Computed values

orthorhombic PtAu4Ag [Cmc21], neutral Ag_Pt defect, vs. pure elements, 36 atoms/cell by r2SCAN meta-GGA (remark: doubtful) -> E_f -0.3 eV
monoclinic Hf4Ni3Cu [Pm] by DFT (PBEsol) -> near-Fermi-level density of states (DOS, window half-width ≈ 0.4 eV) 0.745 states/eV per atom
rhombohedral Sc2CS [R-3m], neutral V_S defect, simulation box of 28 atoms by v2-sregTM -> near-Fermi-level density of states (DOS, window half-width ≈ 0.4 eV) 0.209 states/eV per atom
monoclinic ordered Ga0.8Al0.2As0.4Sb0.6 [Cm], Sn_Sb defect (site 3 of 3), 1 of 9 replaced by r2SCAN meta-GGA -> unit cell dimension a 13.96 angstrom, b 4.187 angstrom, ⟨d⟩ from the doped site to its 4 NNs 2.610 angstrom, relative change in mean atomic volume 0.077 %
tetragonal PdNi2S4 [I41/amd] by HSE06 hybrid DFT -> near-Fermi-level density of states (DOS, window half-width ≈ 0.4 eV) 0.358 states/eV per atom
hexagonal SrHOCl(11-20) slab [P63mc], 10.3-Å-thick slab by vdW-DF3-opt2 -> calculated direct band gap 4.063 eV
AgCuIn2TeS3 [Cm] by PET-MAD-S 1.6 (machine-learned potential) -> G_VRH 17.19 GPa, Hill-averaged Young's modulus 46.77 GPa, highest phonon frequency at q = 0 for the cell used in the calculation 306.9 1/cm, formation energy referenced to the I-42m phases of AgCuIn2S4 and AgCuIn2Te4 18.62 meV per atom, Poisson's ratio (Hill) 0.360, polycrystalline longitudinal sound velocity 3.874 km s⁻¹
tetragonal Y2Pd2Ga [P4/mbm], neutral Pd_Ga defect, vs. pure elements, 30 atoms/cell by PET-OMAD-S (machine-learned potential) -> E_f 0.1 eV